Relaxed structures from a DFT study of these cases:
- an N vacancy with added H near the interface of SiO2 on the polar faces of GaN
- an N vacancy near the interface of SiO2 on the polar faces of GaN

They can include metastable forms and reference structures, such as a clean host or a free molecule. Learned potentials proposed many of the starting structures, and made any amorphous part.

A periodic cell (Ga79H7N74O73Si33, charge +2), relaxed in r2SCAN:
266
Lattice="11.4786 0 0 -0.4415 11.4701 0 0.483 -0.349 25.1699" pbc="T T T"
N 2.307 8.857 0.445
N 8.462 7.207 0.52
N 4.601 11.125 0.606
N 9.389 4.189 0.714
N 3.23 5.744 0.725
N 0.125 6.487 0.727
N 5.416 8.025 0.692
N 6.255 4.891 0.756
N 10.715 9.569 0.836
N 1.893 0.467 0.86
N 10.323 1.194 0.914
N 7.205 1.933 0.905
N 1.019 3.475 0.858
N 7.728 10.365 0.855
N 4.119 2.733 0.977
Ga 10.258 7.741 1.249
Ga 4.079 9.361 1.211
Ga 3.726 0.891 1.341
Ga 8.021 5.438 1.266
Ga 1.888 7.073 1.261
Ga 7.205 8.558 1.321
Ga 1.035 10.096 1.318
Ga 6.764 0.121 1.381
Ga 8.986 2.435 1.434
Ga 2.772 4.007 1.435
Ga 11.132 4.746 1.361
Ga 5.006 6.216 1.367
Ga 0.571 1.711 1.502
Ga 5.891 3.194 1.525
Ga 9.462 10.896 1.494
N 4.106 9.326 3.228
N 3.691 0.897 3.338
N 11.161 4.729 3.331
N 8.072 5.498 3.269
N 5 6.266 3.319
N 1.911 7.056 3.257
N 10.263 7.781 3.254
N 7.204 8.542 3.288
N 1.033 10.076 3.292
N 6.769 0.125 3.355
N 0.595 1.684 3.432
N 8.967 2.436 3.398
N 5.885 3.195 3.447
N 2.78 3.987 3.377
N 9.431 10.849 3.428
Ga 3.231 5.782 3.937
Ga 0.135 6.53 3.89
Ga 8.519 7.265 3.927
Ga 5.428 8.059 3.912
Ga 2.364 8.825 3.924
Ga 10.754 9.546 3.94
Ga 1.926 0.383 3.956
Ga 10.303 1.17 4.023
Ga 7.208 1.903 4.006
Ga 4.098 2.686 3.987
Ga 1.016 3.479 3.991
Ga 9.389 4.238 3.951
Ga 6.325 5.003 3.969
Ga 7.652 10.32 3.968
Ga 4.56 11.087 3.95
N 1.915 0.385 5.929
N 1.023 3.465 5.94
N 9.393 4.229 5.917
N 6.315 5.004 5.933
N 3.253 5.776 5.899
N 0.151 6.527 5.884
N 8.524 7.27 5.914
N 5.451 8.056 5.907
N 2.374 8.836 5.905
N 10.764 9.557 5.912
N 7.664 10.319 5.946
N 4.573 11.096 5.932
N 10.309 1.153 5.989
N 7.201 1.913 5.959
N 4.1 2.699 5.952
Ga 3.677 0.9 6.531
Ga 8.967 2.438 6.538
Ga 5.881 3.212 6.537
Ga 2.783 4.006 6.53
Ga 11.166 4.736 6.501
Ga 1.931 7.045 6.493
Ga 10.293 7.791 6.513
Ga 6.785 0.126 6.564
Ga 0.613 1.674 6.554
Ga 8.073 5.489 6.551
Ga 5.005 6.282 6.561
Ga 7.211 8.546 6.559
Ga 4.141 9.319 6.558
Ga 1.031 10.084 6.557
Ga 9.439 10.814 6.561
N 1.957 7.06 8.443
N 6.811 0.125 8.539
N 3.678 0.915 8.498
N 0.632 1.677 8.543
N 8.962 2.422 8.492
N 5.877 3.219 8.503
N 2.768 4.037 8.49
N 11.158 4.722 8.459
N 8.057 5.463 8.537
N 10.281 7.788 8.5
N 9.469 10.791 8.542
N 5.02 6.292 8.558
N 7.241 8.537 8.572
N 4.174 9.326 8.559
N 1.027 10.093 8.557
Ga 10.304 1.146 9.048
Ga 4.081 2.738 9.049
Ga 0.177 6.521 8.973
Ga 7.193 1.937 9.122
Ga 1.023 3.496 9.111
Ga 9.409 4.189 9.1
Ga 8.545 7.229 9.089
Ga 2.374 8.826 9.097
Ga 4.584 11.152 9.103
Ga 1.95 0.396 9.171
Ga 6.279 4.977 9.203
Ga 3.247 5.793 9.167
Ga 5.499 8.043 9.22
Ga 10.772 9.512 9.238
Ga 7.709 10.324 9.197
N 0.294 6.488 10.831
N 4.021 2.805 10.944
H 8.459 6.94 10.868
N 10.315 1.15 10.969
N 7.159 1.98 11.093
N 0.965 3.505 11.141
N 9.401 4.172 11.075
N 2.406 8.882 11.066
N 4.57 11.211 11.088
N 6.231 4.977 11.237
N 3.286 5.818 11.15
N 7.775 10.383 11.152
N 1.984 0.457 11.272
N 5.505 8.103 11.294
N 10.852 9.454 11.298
Ga 0.553 1.687 11.492
Ga 4.138 9.422 11.475
Ga 11.131 4.853 11.556
Ga 1.983 7.079 11.638
Ga 6.81 0.224 11.739
Ga 3.789 1.093 11.737
Ga 8.972 2.368 11.694
Ga 5.746 3.137 11.723
Ga 8.03 5.345 11.711
Ga 2.76 4.031 11.792
Ga 9.563 10.854 11.784
Ga 1.142 10.136 11.923
Ga 4.98 6.3 12.009
Ga 11.025 7.69 12.095
Ga 6.928 9.017 12.215
H 1.147 7.523 13.007
O 10.656 6.066 13.063
O 4.934 1.991 13.193
H 2.736 3.946 13.311
O 6.119 10.691 13.271
O 10.686 -0.005 13.381
O 8.768 1.84 13.413
O 8.168 5.552 13.471
O 1.403 9.839 13.672
O 4.815 6.395 13.814
O 7.582 8.791 13.895
Si 9.578 5.637 14.241
Si 9.659 0.836 14.327
Si 7.018 10.18 14.59
Si 4.943 2.414 14.806
O 6.041 3.632 14.837
O 10.043 4.222 14.838
O 3.066 8.055 14.774
Si 2.317 9.495 14.946
O 3.466 10.647 14.985
O 8.194 11.215 14.971
Si 3.884 6.684 15.112
O 3.481 2.902 15.298
O 2.784 5.476 15.262
O 9.657 6.833 15.313
O 10.496 1.689 15.415
O 0.916 3.526 15.597
O 5.433 1.155 15.687
O 5.932 10.12 15.774
Si 10.823 3.214 15.866
Si 2.441 4.015 15.896
O 7.382 5.834 15.979
Si 4.634 11.07 16.028
Si 6.742 4.325 16.143
O 1.483 9.502 16.307
Si 8.504 6.954 16.445
O 4.715 6.836 16.527
O 8.159 8.535 16.643
O 7.836 3.28 16.689
O 10.461 9.883 16.87
O 5.555 4.482 17.231
O 10.287 3.396 17.396
O 2.554 4.112 17.478
Si 0.452 9.585 17.532
Si 8.988 9.651 17.517
O 4.127 10.853 17.529
O 8.055 10.956 17.7
Si 5.211 5.959 17.837
O 9.078 6.485 17.873
Si 8.774 3.206 18.024
O 0.469 8.162 18.316
O 0.891 10.793 18.534
O 6.559 6.436 18.648
O 8.56 1.817 18.801
Si 2.687 4.854 18.899
O 4.003 5.812 18.885
Si 7.978 0.322 19.006
O 9.332 9.182 19.028
Si 4.838 -0.166 19.07
O 6.386 0.281 19.139
O 8.303 4.366 19.061
Si 8.089 5.976 19.062
O 1.404 5.793 19.183
O 3.965 1.169 19.334
Si 0.95 7.29 19.602
O 2.859 3.651 19.938
O 4.007 10.034 20.019
Si 1.169 -0.148 20.074
O 2.238 8.03 20.238
O 1.607 1.394 20.308
Si 3.081 2.106 20.326
Si 9.395 10.099 20.378
O 8.12 11.089 20.351
O 8.552 6.618 20.458
O 10.668 11.083 20.484
O 11.192 7.126 20.653
Si 2.844 9.357 20.944
O 1.657 10.45 21.06
Si 9.732 7.356 21.301
O 9.433 8.942 21.49
O 3.91 2.219 21.707
O 5.347 0.061 22.315
O 3.237 8.919 22.464
Si 4.821 1.491 22.811
O 9.644 6.74 22.82
O 5.726 8.967 23.405
O 4.931 4.482 23.506
O 11.069 4.587 23.55
O 1.118 7.646 23.521
O 6.042 2.244 23.582
O 9.777 2.224 23.634
O 2.333 5.037 23.57
O 1.129 1.19 23.74
O 8.372 4.422 23.652
O 6.968 6.559 23.661
O 7.795 -0.248 23.808
O 4.272 6.919 23.812
Si 2.292 8.696 23.781
O 9.92 10.645 23.833
Ga 5.606 10.712 23.755
Ga 0.768 5.895 23.926
Si 8.524 7.04 23.946
O 8.316 8.628 23.852
O 1.646 10.195 23.885
O 3.712 1.021 23.971
Ga 6.61 4.008 23.965
Ga 10.863 0.889 24.1
Si 9.799 3.765 24.053
Si 3.783 5.386 24.091
Si 5.735 7.566 24.085
Si 8.451 10.166 24.247
Si 2.317 0.274 24.265
H 7.66 1.554 25.047
H 1.511 3.072 25.004
H 11.144 9.342 24.989
H 4.689 2.41 25.131

A periodic cell (Ga79H7N74O73Si33), relaxed in r2SCAN:
266
Lattice="11.4786 0 0 -0.4415 11.4701 0 0.483 -0.349 25.1699" pbc="T T T"
N 2.291 8.87 0.424
N 8.452 7.226 0.49
N 4.587 11.132 0.585
N 9.369 4.203 0.683
N 6.24 4.903 0.731
N 3.216 5.754 0.7
N 0.108 6.5 0.7
N 5.403 8.032 0.67
N 1.879 0.485 0.841
N 1.003 3.491 0.831
N 10.7 9.587 0.81
N 7.711 10.372 0.818
N 10.304 1.213 0.889
N 7.186 1.946 0.882
N 4.103 2.748 0.954
Ga 8.005 5.456 1.25
Ga 1.872 7.081 1.245
Ga 10.245 7.758 1.232
Ga 4.066 9.369 1.202
Ga 3.714 0.906 1.329
Ga 11.111 4.758 1.34
Ga 7.189 8.568 1.306
Ga 1.019 10.113 1.305
Ga 6.75 0.133 1.365
Ga 8.964 2.454 1.421
Ga 2.754 4.019 1.424
Ga 4.99 6.224 1.358
Ga 0.553 1.729 1.484
Ga 5.873 3.21 1.515
Ga 9.441 10.913 1.47
N 8.049 5.521 3.241
N 1.895 7.067 3.225
N 10.244 7.801 3.223
N 4.086 9.339 3.205
N 6.742 0.144 3.328
N 3.676 0.915 3.313
N 11.134 4.742 3.297
N 4.98 6.278 3.301
N 7.179 8.559 3.261
N 1.018 10.094 3.263
N 0.571 1.703 3.403
N 8.937 2.463 3.374
N 5.862 3.216 3.429
N 2.758 4.001 3.357
N 9.401 10.873 3.394
Ga 1.908 0.406 3.938
Ga 9.364 4.266 3.947
Ga 3.209 5.794 3.935
Ga 0.117 6.54 3.867
Ga 8.499 7.286 3.914
Ga 5.406 8.07 3.912
Ga 2.343 8.834 3.909
Ga 10.733 9.573 3.912
Ga 4.537 11.102 3.946
Ga 10.275 1.197 4.003
Ga 7.18 1.921 4.001
Ga 4.078 2.703 3.989
Ga 0.989 3.499 3.982
Ga 6.308 5.021 3.973
Ga 7.621 10.337 3.952
N 0.134 6.532 5.832
N 1.896 0.415 5.888
N 10.269 1.194 5.948
N 7.163 1.932 5.941
N 4.076 2.717 5.941
N 0.987 3.485 5.914
N 9.358 4.273 5.901
N 6.3 5.026 5.925
N 3.226 5.784 5.884
N 8.507 7.305 5.879
N 5.422 8.065 5.891
N 2.349 8.84 5.872
N 10.743 9.603 5.861
N 7.617 10.34 5.91
N 4.54 11.108 5.915
Ga 3.649 0.916 6.54
Ga 0.582 1.69 6.539
Ga 8.925 2.482 6.528
Ga 2.743 4.014 6.539
Ga 11.136 4.757 6.512
Ga 1.897 7.052 6.49
Ga 10.296 7.819 6.461
Ga 1.023 10.112 6.521
Ga 9.391 10.851 6.511
Ga 6.747 0.145 6.571
Ga 5.854 3.239 6.556
Ga 8.049 5.545 6.581
Ga 4.976 6.289 6.573
Ga 7.186 8.563 6.56
Ga 4.108 9.329 6.562
N 1.92 7.048 8.426
N 10.35 7.85 8.384
N 6.758 0.145 8.54
N 3.646 0.923 8.493
N 0.584 1.674 8.494
N 8.9 2.492 8.458
N 5.844 3.251 8.51
N 2.709 4.024 8.476
N 11.12 4.735 8.459
N 4.977 6.281 8.548
N 7.199 8.556 8.54
N 4.121 9.326 8.542
N 1.044 10.135 8.486
N 9.388 10.85 8.463
N 8.028 5.565 8.556
Ga 10.239 1.207 8.999
Ga 0.165 6.516 9.006
Ga 7.157 1.961 9.142
Ga 4.04 2.749 9.055
Ga 0.96 3.468 9.148
Ga 9.346 4.261 9.133
Ga 2.313 8.808 9.111
Ga 10.765 9.641 9.079
Ga 4.533 11.145 9.128
Ga 1.906 0.425 9.199
Ga 6.268 5.009 9.25
Ga 3.196 5.78 9.182
Ga 8.598 7.338 9.159
Ga 5.45 8.036 9.208
Ga 7.654 10.33 9.191
N 10.175 1.211 10.882
N 3.946 2.764 10.937
N 0.106 6.543 10.922
N 7.105 1.951 11.099
N 0.862 3.424 11.123
N 9.276 4.264 11.062
N 3.138 5.777 11.105
Ga 10.123 7.767 11.069
N 2.295 8.801 11.053
N 10.777 9.598 11.099
N 4.502 11.154 11.124
N 5.386 8.054 11.236
N 7.692 10.292 11.166
N 1.901 0.418 11.258
N 6.15 4.943 11.282
Ga 4.03 9.352 11.463
Ga 0.406 1.588 11.642
Ga 11.065 4.807 11.637
Ga 6.764 0.156 11.73
Ga 3.704 1.057 11.738
Ga 8.897 2.444 11.697
Ga 5.666 3.094 11.728
Ga 9.495 10.923 11.657
Ga 2.646 3.996 11.776
Ga 1.786 7.02 11.813
Ga 1.043 10.05 11.887
Ga 7.896 5.322 11.966
Ga 4.819 6.256 11.969
H 7.723 7.061 12.126
Ga 7.056 8.631 12.074
O 10.93 0.259 13.158
O 4.85 2.049 13.204
H 2.641 3.907 13.297
H 1.661 6.997 13.325
O 11.056 5.276 13.374
O 6.655 -0.044 13.494
O 9.03 2.035 13.461
O 8.392 5.006 13.635
O 1.494 9.777 13.617
O 4.777 6.312 13.797
O 7.249 9.004 13.821
Si 9.864 0.914 14.267
Si 9.805 5.296 14.361
Si 7.028 10.464 14.492
Si 4.935 2.448 14.808
O 8.487 11.157 14.794
O 6.101 3.594 14.877
O 3.204 8.088 14.882
Si 2.39 9.488 14.912
O 3.534 10.654 14.938
Si 3.915 6.653 15.13
O 9.696 6.725 15.165
O 3.481 2.973 15.264
O 2.751 5.515 15.348
O 10.685 1.588 15.482
O 9.985 4.167 15.477
O 5.333 1.238 15.787
O 0.964 3.475 15.844
O 6.072 10.352 15.803
Si 2.477 4.036 15.955
O 7.433 5.762 16.009
Si 4.659 11.12 16.014
Si 10.912 3.056 16.147
Si 6.835 4.24 16.184
O 1.533 9.533 16.269
Si 8.617 6.854 16.362
O 4.791 6.747 16.532
O 8.272 8.438 16.597
O 7.885 3.174 16.797
O 10.521 9.858 16.865
O 5.655 4.41 17.292
O 2.759 4.08 17.521
Si 0.52 9.579 17.499
Si 9.043 9.578 17.474
O 4.093 10.808 17.492
O 10.368 3.01 17.69
O 8.126 10.9 17.699
Si 5.314 5.901 17.843
O 9.188 6.384 17.812
Si 8.793 3.067 18.15
O 0.556 8.168 18.317
O 0.954 10.792 18.506
O 6.664 6.4 18.641
Si 2.805 4.848 18.92
O 4.13 5.792 18.942
Si 4.811 -0.216 19.025
Si 7.965 0.192 19.019
O 8.438 1.727 18.962
Si 8.194 5.925 19.017
O 9.38 9.1 18.993
O 6.377 0.109 19.117
O 8.392 4.314 19.118
O 1.5 5.78 19.128
O 4.005 1.164 19.309
Si 1.016 7.255 19.578
Si 1.172 -0.166 20.037
O 2.882 3.646 19.978
O 3.948 10.026 20.011
O 1.648 1.36 20.302
Si 3.114 2.09 20.306
O 2.282 7.971 20.277
Si 9.436 10.032 20.329
O 8.64 6.598 20.413
O 8.098 10.928 20.355
O 10.648 11.101 20.383
O 11.267 7.039 20.635
Si 2.819 9.338 20.952
O 1.585 10.381 21.05
Si 9.809 7.312 21.273
O 9.577 8.906 21.463
O 3.935 2.201 21.691
O 5.351 0.048 22.309
O 3.23 8.947 22.481
Si 4.831 1.478 22.802
O 9.663 6.725 22.806
O 5.739 8.965 23.384
O 4.915 4.474 23.491
O 11.067 4.583 23.528
O 2.323 5.057 23.543
O 1.101 7.66 23.503
O 6.044 2.24 23.572
O 9.769 2.233 23.6
O 8.357 4.417 23.614
O 6.976 6.573 23.638
O 1.122 1.21 23.719
O 7.786 -0.237 23.78
O 4.278 6.917 23.782
O 8.338 8.646 23.79
Si 2.267 8.715 23.781
Ga 5.6 10.704 23.754
O 9.914 10.667 23.805
Ga 0.754 5.905 23.907
Si 8.532 7.059 23.914
O 1.612 10.211 23.873
O 3.706 1.017 23.951
Si 9.785 3.773 24.027
Ga 6.6 4.011 23.951
Ga 10.855 0.907 24.084
Si 3.774 5.392 24.072
Si 5.735 7.567 24.067
Si 8.446 10.179 24.215
Si 2.304 0.289 24.251
H 7.637 1.569 25.025
H 1.498 3.088 24.977
H 11.131 9.361 24.963
H 4.671 2.428 25.109

A periodic cell (Ga79H7N74O73Si33, charge -1, net moment 1 μB), relaxed in r2SCAN:
266
Lattice="11.4786 0 0 -0.4415 11.4701 0 0.483 -0.349 25.1699" pbc="T T T"
N 2.306 8.87 0.43
N 8.466 7.225 0.504
N 4.607 11.136 0.59
N 9.392 4.201 0.685
N 6.26 4.903 0.731
N 3.233 5.754 0.704
N 0.126 6.498 0.709
N 5.42 8.04 0.674
N 1.898 0.481 0.848
N 1.024 3.489 0.839
N 10.72 9.586 0.818
N 7.733 10.378 0.827
N 10.329 1.205 0.894
N 7.211 1.944 0.879
N 4.124 2.745 0.955
Ga 4.083 9.373 1.218
Ga 3.733 0.905 1.348
Ga 8.027 5.452 1.265
Ga 1.889 7.081 1.263
Ga 10.265 7.758 1.253
Ga 7.208 8.574 1.326
Ga 1.037 10.11 1.33
Ga 6.771 0.134 1.384
Ga 8.99 2.449 1.43
Ga 2.777 4.018 1.435
Ga 11.135 4.757 1.359
Ga 5.01 6.228 1.363
Ga 0.575 1.727 1.502
Ga 5.897 3.206 1.514
Ga 9.464 10.909 1.495
N 8.081 5.516 3.243
N 1.917 7.072 3.233
N 10.27 7.801 3.231
N 4.113 9.341 3.211
N 6.776 0.141 3.338
N 3.702 0.912 3.321
N 11.169 4.747 3.308
N 5.006 6.283 3.296
N 7.21 8.56 3.268
N 1.04 10.093 3.281
N 0.602 1.702 3.414
N 8.974 2.455 3.372
N 5.895 3.209 3.42
N 2.789 4.003 3.363
N 9.435 10.867 3.411
Ga 3.237 5.802 3.944
Ga 0.139 6.55 3.901
Ga 8.529 7.284 3.935
Ga 5.439 8.074 3.928
Ga 2.372 8.837 3.932
Ga 1.934 0.403 3.966
Ga 10.308 1.19 4.029
Ga 7.218 1.92 4.012
Ga 4.112 2.703 3.994
Ga 1.02 3.499 4
Ga 9.399 4.256 3.955
Ga 6.333 5.019 3.968
Ga 10.758 9.563 3.958
Ga 7.657 10.333 3.984
Ga 4.569 11.102 3.962
N 1.929 0.411 5.91
N 7.216 1.932 5.943
N 4.12 2.718 5.933
N 1.029 3.488 5.927
N 9.41 4.253 5.891
N 6.324 5.024 5.899
N 3.257 5.803 5.882
N 0.156 6.556 5.858
N 8.539 7.294 5.882
N 5.466 8.075 5.892
N 2.387 8.847 5.883
N 10.771 9.583 5.901
N 7.667 10.333 5.931
N 4.583 11.112 5.918
N 10.319 1.183 5.964
Ga 3.691 0.92 6.545
Ga 2.798 4.027 6.529
Ga 11.175 4.775 6.521
Ga 1.925 7.064 6.52
Ga 6.797 0.144 6.584
Ga 0.62 1.693 6.57
Ga 8.981 2.47 6.557
Ga 5.904 3.24 6.555
Ga 8.085 5.519 6.562
Ga 5.02 6.299 6.573
Ga 10.294 7.813 6.56
Ga 7.234 8.551 6.605
Ga 4.15 9.331 6.579
Ga 1.05 10.102 6.565
Ga 9.44 10.845 6.572
N 6.817 0.152 8.533
N 3.7 0.941 8.488
N 0.644 1.698 8.534
N 8.98 2.46 8.484
N 5.904 3.246 8.495
N 2.791 4.056 8.453
N 11.178 4.776 8.451
N 8.067 5.474 8.476
N 5.033 6.303 8.527
N 1.945 7.073 8.451
N 10.293 7.827 8.495
N 4.175 9.339 8.544
N 1.073 10.12 8.512
N 9.454 10.849 8.507
N 7.264 8.537 8.565
Ga 4.109 2.771 9.046
Ga 10.303 1.185 9.078
Ga 1.038 3.54 9.094
Ga 9.417 4.247 9.133
Ga 0.162 6.575 9.057
Ga 2.375 8.829 9.141
Ga 4.595 11.162 9.122
Ga 1.973 0.409 9.183
Ga 7.219 1.964 9.151
Ga 6.325 5.017 9.232
Ga 3.26 5.818 9.171
Ga 5.518 8.05 9.237
Ga 10.785 9.579 9.235
Ga 7.711 10.32 9.212
Ga 8.577 7.205 9.317
N 4.077 2.848 10.922
N 0.239 6.562 10.949
N 10.314 1.271 11.005
N 7.189 1.986 11.106
N 1.008 3.557 11.057
N 9.398 4.285 11.051
N 3.255 5.845 11.089
N 2.406 8.866 11.096
N 10.878 9.716 11.116
N 4.582 11.212 11.091
N 6.297 5.05 11.248
N 5.49 8.103 11.245
N 7.755 10.354 11.158
N 2.034 0.499 11.274
H 11.055 7.265 11.29
Ga 0.605 1.748 11.405
Ga 4.166 9.406 11.465
Ga 8.135 5.811 11.626
Ga 6.847 0.174 11.73
Ga 3.837 1.139 11.732
Ga 8.967 2.521 11.723
Ga 5.812 3.212 11.695
Ga 2.783 4.078 11.748
Ga 11.146 4.851 11.652
Ga 9.556 10.922 11.661
Ga 1.923 7.068 11.816
Ga 1.097 10.106 11.815
Ga 4.954 6.325 11.949
Ga 7.335 8.546 12.047
O 4.847 2.077 13.192
H 2.719 3.983 13.267
H 1.751 7.017 13.323
O 10.581 -0.184 13.44
O 8.947 1.932 13.449
O 11.159 5.283 13.41
O 8.473 5.467 13.391
O 6.527 -0.094 13.473
O 1.297 9.748 13.657
O 4.73 6.367 13.789
O 7.309 9.053 13.832
Ga 10.496 9.171 14.062
Si 9.811 5.362 14.266
Si 9.659 0.826 14.367
Si 6.876 10.443 14.513
Si 4.866 2.455 14.785
O 6.045 3.593 14.868
O 3.152 8.134 14.932
Si 2.282 9.494 14.921
O 3.335 10.731 14.943
O 8.612 -0.192 15.083
Si 3.877 6.683 15.118
O 3.406 2.985 15.248
O 9.789 4.053 15.226
O 9.804 6.629 15.332
O 2.714 5.543 15.363
O 10.606 1.553 15.474
O 0.841 3.545 15.746
O 5.246 1.237 15.775
O 5.839 10.242 15.759
Si 2.377 4.053 15.909
Si 10.786 3.078 16.019
O 7.436 5.7 15.996
Si 4.513 11.129 15.996
Si 6.772 4.212 16.18
O 1.395 9.518 16.266
Si 8.618 6.763 16.412
O 4.759 6.764 16.529
O 8.238 8.347 16.625
O 7.779 3.12 16.81
O 10.416 9.85 16.868
O 5.582 4.405 17.272
O 2.609 4.048 17.494
Si 8.94 9.524 17.498
Si 0.42 9.575 17.525
O 3.98 10.831 17.494
O 10.275 3.113 17.585
O 7.967 10.792 17.73
Si 5.241 5.891 17.83
O 9.128 6.315 17.887
Si 8.73 3.043 18.125
O 0.473 8.161 18.326
O 0.844 10.792 18.524
O 6.588 6.355 18.665
O 8.463 1.664 18.914
Si 2.708 4.819 18.887
O 4.034 5.761 18.901
Si 4.731 -0.205 19.021
Si 7.885 0.165 19.024
O 9.339 9.085 19.013
O 6.294 0.153 19.126
O 8.291 4.246 19.142
O 1.415 5.766 19.123
Si 8.108 5.861 19.065
O 3.914 1.163 19.309
Si 0.946 7.241 19.581
O 2.798 3.631 19.964
O 3.884 10.026 20.003
Si 1.097 -0.181 20.07
O 1.583 1.34 20.348
Si 3.045 2.083 20.324
O 2.225 7.956 20.26
Si 9.361 10.015 20.352
O 8.017 10.905 20.364
O 10.575 11.084 20.428
O 8.566 6.54 20.457
O 11.198 7.035 20.636
Si 2.768 9.317 20.946
O 1.521 10.346 21.051
Si 9.743 7.285 21.288
O 9.486 8.876 21.471
O 3.906 2.197 21.686
O 5.346 0.048 22.311
O 3.212 8.921 22.46
Si 4.824 1.482 22.794
O 9.648 6.716 22.824
O 5.731 8.971 23.382
O 6.045 2.248 23.544
O 4.928 4.485 23.489
O 11.076 4.589 23.522
O 2.337 5.062 23.544
O 1.103 7.66 23.514
O 9.798 2.231 23.6
O 8.369 4.4 23.613
O 6.979 6.574 23.648
O 1.137 1.199 23.719
O 7.798 -0.242 23.776
O 4.285 6.924 23.79
O 8.334 8.646 23.813
Si 2.277 8.708 23.791
Ga 5.608 10.713 23.762
O 9.923 10.663 23.797
Ga 0.766 5.903 23.925
Si 8.532 7.061 23.943
O 1.642 10.213 23.87
O 3.714 1.029 23.954
Si 9.802 3.77 24.034
Ga 6.61 4.011 23.957
Ga 10.873 0.899 24.098
Si 3.787 5.396 24.081
Si 5.742 7.576 24.077
Si 8.458 10.181 24.229
Si 2.32 0.287 24.264
H 7.669 1.558 25.023
H 1.517 3.084 24.986
H 11.152 9.359 24.972
H 4.682 2.419 25.11
